Task: estimate the DFT-r2SCAN result for F occupying the oxygen site in a-InGaZnO₄ cooled from the melt at 3 K/ps (at an O site originally bonded to Zn at 1.99 Å, In at 2.03 Å, In at 2.05 Å) (remark: a learned potential made the glass; not checked against measurements; one site in one model).
Answer: O-vacancy filling reaction energy vs. ½F₂ (q_empty = 0, q_filled = +1, E_F at CBM, favorable below zero) -4.19 eV and O-vacancy filling reaction energy vs. ½F₂ (q_empty = +2, q_filled = +1, E_F at CBM, favorable below zero) -4.62 eV

Q: What does transition-state theory on r2SCAN+rVV10 give for the reaction N-H* + HfCpCl3 → N-HfCl3* + CpH (HfCpCl3 = trichloro(cyclopentadienyl)hafnium) on amorphous Si₃N₄ film surface with NH₂ and NH site densities of 4.3 and 4.3 nm⁻², respectively (1.16 nm² cell, gas at 10 Pa) (remark: this method missed its lab check on sticking probabilities; its edge-sharing tetrahedra may be unusually reactive; one patch of a glass that a learned potential made; the slab has a lower form; with estimated vibrations)?
A: The log10 A (s⁻¹), reaction from the adsorbed state, 250 °C is 12.1 and the log k (base 10, k in s⁻¹) for the surface reaction from the adsorbed state at 250 °C is -3.8.

Task: estimate the HSE06-D3(BJ)//r2SCAN+rVV10 result for the reaction O-Mg(C5H5)* + H2O → O-Mg(OH)* + CpH (co-reactant's ligand exchange; following O-H* + MgCp2 → O-Mg(C5H5)* + CpH; the grafted Mg is bonded to one O and one OH of the surface) on α-cristobalite SiO₂(101) with single silanols (one OH per surface Si) at 4.9 per nm² (1.63 nm² cell) (remark: not checked against measurements).
Answer: E_ads of the unreacted molecule (negative = bound) -0.96 eV, reaction energy with both reactants and products at infinite separation -0.03 eV, reaction energy excluding product desorption (separated reactants to adsorbed products) -0.70 eV and energy cost of desorbing the gaseous product from the surface 0.67 eV

Q: What does DFT-PBEsol give for the band of the symmetric Si-C stretch of CH3 bonded to Si (one mode per cell) at the reacting site after the step O-H* + SiMe3(NMe2) → O-SiMe3* + HNMe2 on hydroxylated monoclinic HfO2(001), with 7.6 bridging OH per nm² (1.1 nm² cell) (remark: not checked against measurements; the product may have lower forms; rough, from few k-points)?
A: The absolute IR intensity A per cell (E ∥ surface, both directions summed) is 1.0 km/mol.

Q: What does HSE06 on r2SCAN+rVV10 geometries give for polar orthorhombic (Pca21) ZrO2 ((001) film at -3% biaxial strain, uniform polarization reversal through the tetragonal structure)?
A: The calculated bandgap energy (at the transition state) is 5.77 eV.

Task: estimate the DD-PBE0 on HSE06 geometries result for Al on Si's site in HfSiO4 (I41/amd) (charge +1, spin 1, about C2 symmetry) (remark: a lower, rearranged state exists).
Answer: summed spin population Σρ(Al) -0.01 electrons, summed spin population Σρ(Hf) -0.04 electrons, summed spin population Σρ(O) 2.05 electrons and summed spin population Σρ(Si) -0.01 electrons

Q: What does transition-state theory on rev-vdW-DF2//r2SCAN+rVV10 give for the reaction Ta(NtBu)(NMe2)3 → C10H26N4Ta* + H* (by C-H scission; Ta(NtBu)(NMe2)3 = (tert-butylimido)tris(dimethylamido)tantalum) on clean (110) facet of Mo (1.12 nm² cell, gas at 10 Pa) (remark: this method missed its lab check on sticking probabilities; crowded by its periodic images; with estimated vibrations)?
A: The E_a(from adsorbed state, 250 °C) in the Arrhenius rate law is 0.59 eV, the log k (base 10, k in s⁻¹) for the surface reaction from the adsorbed state at 250 °C is 7.6, the log k_b (base 10, backward reaction, s⁻¹) at 250 °C is -0.4 and the decadic logarithm of the reaction probability per incident molecule at 250 °C is 0.0.

Task: estimate the r2SCAN+rVV10 result for Zr-doped anatase TiO₂ (1 Zr replacing Ti per 8 f.u.) ((101) film at -2% biaxial strain, space group Cm) (remark: not checked against measurements).
Answer: strain energy relative to the unstrained cell 23.0 meV per formula unit and average in-plane stress σ_avg (> 0 for tension) -5.1 GPa

Task: estimate the r2SCAN+rVV10 result for GeH₄ on TiN(111) terminated by a complete O layer in the following N positions, with H on one third of the O (coverage 1.08 per nm², intact) (remark: an idealized termination).
Answer: adsorption-induced deformation energy of the surface 0.00 eV, molecular deformation energy on adsorption 0.00 eV, interaction energy of the deformed adsorbate and surface -0.29 eV, nonlocal dispersion contribution to the adsorption energy -0.17 eV, ΔZPVE upon adsorption 0.03 eV and top harmonic vibrational wavenumber of the adsorbate 2166 cm-1

Task: estimate the DFT-PBEsol result for a tungsten interstitial defect in diamond cubic Si (Fd3̄m) (neutral) (remark: from a small supercell, whose images affect the defect strongly).
Answer: direction-independent on-site spring constant k of tungsten 16.4 eV/Å²

Task: estimate the transition-state theory on r2SCAN+rVV10 result for the etch step *RuCl + *Cl → RuCl2(g) (the Ru is an adatom, and takes Cl from the terrace) on Ru(0001) + 6.0 Cl nm⁻² (terrace) (1.01 nm² cell) (remark: not checked against measurements; the products lie above the transition state).
Answer: log10 k for crossing the barrier at 25 °C (k in s⁻¹) 10.5, log10 k for crossing the barrier at 250 °C (k in s⁻¹) 11.5 and log10 k for crossing the barrier at 600 °C (k in s⁻¹) 12.0

Task: estimate the DD-RSH-CAM result for a beryllium substitutional on molybdenum in 2H-MoS₂ (P6₃/mmc) (remark: this charge state isn't settled).
Answer: nearest-neighbour Be–S distance, charge state -4 2.01 angstrom and Be dopant offset from the lattice site at q = -4 0.72 angstrom

Task: estimate the DFT-r2SCAN result for a vacant gallium site in monoclinic Ga₂O₃ (on the Ga site with 4 O neighbours at a mean 1.84 Å, net spin 1 μB at charge -2 and 0 μB at charge -3, in a metastable form at charge -2) (remark: one charge is never the lowest (negative U); the host also self-traps holes; such energies were too low in their lab check).
Answer: vertical transition energy for radiative hole capture, initial charge state -3 0.68 eV and E_abs for hole photoemission to the valence band from q = -2 (vertical) 2.07 eV

Task: estimate the r2SCAN+rVV10 result for one N2 molecule in SiOCN (amorphous, 11 at% H, model formula Si₄₀O₄₀N₁₈C₁₀H₁₄) (at one cell's lowest site, centred 2.8 Å from the nearest atom of the undisturbed glass, closest contact N to H 2.56 Å, at rest) (remark: the glass is a bond-switching model; for the intact gas, which may also react with the glass).
Answer: highest harmonic normal-mode frequency of the gas species with the glass network fixed 2500 cm-1, 2nd highest harmonic frequency of the guest (host atoms fixed) 110 cm-1, 3rd highest harmonic eigenfrequency of the guest with the glass immobilised 90 cm-1, rigid-host harmonic frequency ω of guest mode 4 (in descending order of frequency) 70 cm-1, rigid-host harmonic frequency ω of guest mode 5 (in descending order of frequency) 60 cm-1 and rigid-host harmonic frequency ω of guest mode 6 (in descending order of frequency) 30 cm-1

Task: estimate the rev-vdW-DF2 result for I in place of one Cu atom 1.8 Å below the Cu(100) surface (remark: metastable, as the impurity lies over 1 eV lower away from the site).
Answer: h_I above the clean-surface top atomic plane -1.51 angstrom, off-site relaxation distance of iodine 0.24 angstrom, minimum I–Cu interatomic distance 2.63 angstrom, QTAIM charge of I -0.10 e and largest shift in a host atom's position 0.35 angstrom

Task: estimate the optB88-vdW//rev-vdW-DF2 result for loss of a C atom from CC(O)O* to the Ir(111) surface, leaving CO₂* + C* (remark: not checked against measurements).
Answer: reaction energy with each species adsorbed separately -0.26 eV

Task: estimate the rev-vdW-DF2 result for oxygen adatom on CO-precovered rhodium (111) (9.9 × 10¹⁴ CO per cm²) (1.01 nm² cell).
Answer: q_Bader(ads) -0.72 e, ΔWF on adsorption -0.09 eV and top harmonic vibrational frequency of the adsorbed species 499 cm-1

Q: What does DFT-HSE06 give for the hydrogen–phosphorus complex (Hᵢ–P_Si) in zinc-blende SiGe (an ordered alloy, in its lowest form at each charge) (remark: not checked against measurements)?
A: The formation energy relative to the unstrained crystal at -1.5% hydrostatic volume strain, defect charge 0 is 10 meV, the formation energy relative to the unstrained crystal at +1.5% hydrostatic volume strain, defect charge 0 is -13 meV, the change in defect formation energy at -2% biaxial strain in the (001) plane, most favorable orientation, charge state 0 is 7 meV, the change in defect formation energy at +2% biaxial strain in the (001) plane, most favorable orientation, charge state 0 is -32 meV, the strain-induced shift in formation energy for the lowest-energy defect orientation, uniaxial stress along [110], -1% strain, q = 0 is -7 meV and the strain-induced shift in formation energy for the lowest-energy defect orientation, uniaxial stress along [110], +1% strain, q = 0 is -17 meV.